{"compound": "the gas-phase reaction Si(nPr)(OMe)3 + HF → SiF(OMe)3 + C3H8", "method": "ωB97M(2)//PBE0-D3(BJ)", "remark": "not checked against measurements; the barrier from the reactants' complex may be much higher", "ΔH‡ (298 K), one step, relative to separated reactants [kJ mol⁻¹]": 136.7}